Computed values

TaWMoSe6 in Cm, No. 8, nanosheet, 1 ML | r2SCAN meta-GGA | density of states within about 0.2 eV of the Fermi level 0.439 states/eV per atom
MnFe2PtNi2 in P4mm, No. 99 | DFT (PBEsol) (remark: not the ground state) | energy of formation -0.04 eV/atom
La3AlO in Pm-3m, No. 221, neutral vacancy on the La sublattice (VLa), 40-atom host supercell, chemical potentials taken from the elemental phases | OFR2 (remark: doubtful: it includes the strain energy of another functional's geometry) | defect formation energy 1.84 eV
FeCo3Ni3 in P6_3/m, No. 176 | r2SCAN meta-GGA | net moment 1.46 μB/atom
Zr3FeCu in C2/m, No. 12 | DFT (PBEsol) | density of states within about 0.2 eV of the Fermi level 0.969 states/eV per atom
Y3Pt2Au3 in P31m, Lu substituting for Y, 1 in 9 | r2SCAN meta-GGA | density of states within about 0.4 eV of the Fermi level 0.523 states/eV per atom
orthorhombic magnesium silicon nitride in Pna2_1, No. 33, Nb substitutional on Si (NbSi), substituted fraction x = 1/8 | HSE06 hybrid DFT (remark: doubtful: differences from other cells or methods may come from unequal k-meshes, smearings or other settings) | largest spin moment on one atom 0.493 μB
SrAu2SnSeS3 in P1, No. 1 | r2SCAN meta-GGA | mean electron mass 0.45 m_e
MgSc2N in P6_3/mmc, No. 194, (11-20) surface plane, film thickness 4.8 Å | HSEsol | work function 3.28 eV
Ta4Nb2C3 in P31m, No. 157, neutral native Ta interstitial (Ta_i), 27-atom host supercell, chemical potentials taken from the elemental phases | r2SCAN meta-GGA | defect formation energy 8.57 eV
Ag4BiSb in F-43m, No. 216, Si substitutional on Bi (SiBi), substituted fraction x = 1/4 | mBEEF (remark: doubtful: it includes the strain energy of another functional's geometry) | substitution energy 1.02 eV
RhCo4 in R-3m, (10-11) surface, 8.8 Å film | optB88-vdW | work function 4.42 eV
Sn2PtS6 in R-3, sheet, 2 layers | sX-LDA | electron affinity 4.88 eV
VMnFeAl in F-43m, No. 216, (110) surface plane, film thickness 8.0 Å | rev-vdW-DF2 (remark: doubtful) | net moment 0.52 μB/atom
Mg2Cd2HgTe5 in Imm2, No. 44, (100) surface plane, film thickness 9.2 Å | MS0 (remark: doubtful: it includes the strain energy of another functional's geometry) | surface energy 0.27 J/m2
CaAlAsO in P63mc | DFT (PBEsol) | elastic constant C13 40.92 GPa | elastic constant C33 108.5 GPa | elastic constant C44 41.50 GPa | Poisson's ratio (Hill average) 0.250 | longitudinal speed of sound in a polycrystal 5.997 km/s | transverse speed of sound in a polycrystal 3.461 km/s
Ti7Sn4 in R-3m, No. 166 | DFT (PBEsol) (remark: without LO-TO splitting) | top optical phonon 295 cm-1
LaY3Lu2N6 in C2, No. 5 | PET-MAD-S 1.6 (machine-learned potential) | bulk modulus 146 GPa
TiSnSe4 in C2/m, No. 12 | rVV10 | lattice constant a 24.67 Å | lattice constant b 3.740 Å | lattice constant c 6.753 Å | density 5.341 g/cm³ | mean distance to the nearest neighbour 2.635 Å | β of the conventional cell 105.6 °
TiCr2 in Fd-3m, No. 227, vanadium substitutional on Cr, substituted fraction x = 1/16 | BLYP (remark: doubtful: it includes the strain energy of another functional's geometry) | substitution energy 0.11 eV
W4Ni9 in R-3m, No. 166 | PET-OMat-S (machine-learned potential) | shear modulus (Hill average) 96.51 GPa | Young's modulus (Hill average) 256.4 GPa | elastic constant C11 393.4 GPa | elastic constant C12 194.8 GPa | elastic constant C13 155.2 GPa | elastic constant C33 443.6 GPa
MgRh2Ni in I-4m2, No. 119 | HSE06 hybrid DFT | density of states within about 0.4 eV of the Fermi level 0.583 states/eV per atom
Zr4CuP in P4/mcc | HSE06 hybrid DFT | density of states within about 0.4 eV of the Fermi level 0.679 states/eV per atom
Li2TlAsI6, (11-20) film, about 11 Å thick (on the ordered crystal's own axes), with Cl for the outermost I | HSE12 (remark: doubtful: a label or description may not fit the structure that was computed) | ionization energy 6.70 eV
HfZr12Zn3 in P4/mmm, No. 123, neutral vacancy on the Zr sublattice (VZr) (site 2 of 5), 32 atoms/cell | HSE06 hybrid DFT | density of states within about 0.4 eV of the Fermi level 0.772 states/eV per atom
Mg4SnSe5 in Imm2, No. 44 | r2SCAN+rVV10 (remark: doubtful: it includes the strain energy of another functional's geometry) | energy of formation -1.16 eV/atom
In4Ga2Se5S in P3m1, neutral S-on-Se antisite (site 2 of 5), 36-atom cell, from the pure elements | HSE06+D3(BJ) (remark: doubtful: it includes the strain energy of another functional's geometry) | defect formation energy -0.24 eV
HfTi2Al2 in P4/mbm, (100) surface, 11.1 Å film | HSE06 hybrid DFT (remark: doubtful: it includes the strain energy of another functional's geometry) | surface energy 2.12 J/m2
Ba2MgB2O6 in R-3m, No. 166, Cd substitutional on B (CdB), substituted fraction x = 1/8 | r2SCAN meta-GGA | lattice constant a 5.461 Å | lattice constant c 16.59 Å | mean distance from the doped site to its 3 nearest neighbours 1.982 Å | change in volume per atom 4.297 %
K6ZnCdH10 in I-42m, No. 121 | PBEsol+D3 | volume 16.9 Å³/atom
BeGeN2, (110) slab, ~7 Å thick, indexed on the ordered crystal's axes, outermost Be replaced by Mg | HSE06 hybrid DFT | computed smallest direct gap 2.563 eV
InAlTe2S in Cm, No. 8 | r2SCAN+D3(BJ) | mean distance from S to its nearest neighbour 2.310 Å | mean distance from Te to its nearest neighbour 2.614 Å